Computed values

At the DFT (r2SCAN) level, Li3NiO3 in P42/mnm shows a max. AM spin splitting of 0.10 eV, an avg. altermagnetic splitting ΔE_avg of 0.011 eV and an altermagnetic (AM) stabilisation energy ΔE = min(E_non-AM) − min(E_AM) of 0.0 meV per magnetic atom.

At the r2SCAN+U level, Cl2CrCsI in P42/mcm shows a max. AM spin splitting of 0.52 eV, an avg. altermagnetic splitting ΔE_avg of 0.075 eV and an altermagnetic (AM) stabilisation energy ΔE = min(E_non-AM) − min(E_AM) of 10.8 meV per magnetic atom.

According to r2SCAN+U, CoF4K in C2/c has a max. AM spin splitting of 0.10 eV, an avg. altermagnetic splitting ΔE_avg of 0.021 eV and an altermagnetic (AM) stabilisation energy ΔE = min(E_non-AM) − min(E_AM) of 0.7 meV per magnetic atom.

At the r2SCAN+U+rVV10 level, Mn2CrI6 in Pnnm shows a max. AM spin splitting of 0.37 eV, an avg. altermagnetic splitting ΔE_avg of 0.050 eV and an altermagnetic (AM) stabilisation energy ΔE = min(E_non-AM) − min(E_AM) of 5.0 meV per magnetic atom.

At the DFT (r2SCAN) level, F3MnNa in Imma shows a max. AM spin splitting of 0.02 eV, an avg. altermagnetic splitting ΔE_avg of 0.003 eV and an altermagnetic (AM) stabilisation energy ΔE = min(E_non-AM) − min(E_AM) of 11.2 meV per magnetic atom.

According to DFT (r2SCAN), O3ReSr in Pnma has a max. AM spin splitting of 0.08 eV, an avg. altermagnetic splitting ΔE_avg of 0.007 eV and an altermagnetic (AM) stabilisation energy ΔE = min(E_non-AM) − min(E_AM) of 79.2 meV per magnetic atom.

According to DFT (r2SCAN), MnNaS2 in I-42d has a max. AM spin splitting of 0.20 eV, an avg. altermagnetic splitting ΔE_avg of 0.039 eV and an altermagnetic (AM) stabilisation energy ΔE = min(E_non-AM) − min(E_AM) of 10.4 meV per magnetic atom.

According to r2SCAN+U, orthorhombic perovskite CrLaO3 has a max. AM spin splitting of 0.11 eV, an avg. altermagnetic splitting ΔE_avg of 0.017 eV and an altermagnetic (AM) stabilisation energy ΔE = min(E_non-AM) − min(E_AM) of 9.1 meV per magnetic atom.

At the DFT (r2SCAN) level, FO5RbRu2 in I41md shows a max. AM spin splitting of 0.29 eV, an avg. altermagnetic splitting ΔE_avg of 0.060 eV and an altermagnetic (AM) stabilisation energy ΔE = min(E_non-AM) − min(E_AM) of 116.0 meV per magnetic atom.

At the r2SCAN+rVV10 level, Cs2Mn2Te4Zn in P42/nnm shows a max. AM spin splitting of 0.50 eV and an altermagnetic (AM) stabilisation energy ΔE = min(E_non-AM) − min(E_AM) of 0.8 meV per magnetic atom.

At the r2SCAN+U level, FeLiO2 in Pnnm shows a max. AM spin splitting of 0.62 eV, an avg. altermagnetic splitting ΔE_avg of 0.135 eV and an altermagnetic (AM) stabilisation energy ΔE = min(E_non-AM) − min(E_AM) of 88.7 meV per magnetic atom.

According to DFT (r2SCAN), Li2MnOSe in I4/mmm has a max. AM spin splitting of 0.65 eV and an altermagnetic (AM) stabilisation energy ΔE = min(E_non-AM) − min(E_AM) of 4.9 meV per magnetic atom.